Computed values

monoclinic Hf₃N₆W in P2₁/c (without spin polarization) was studied in r²SCAN, where its density equals 12.63 g/cm³, its cohesive energy equals 6.91 eV/atom and its states at Fermi level equals 0.064 per eV per atom.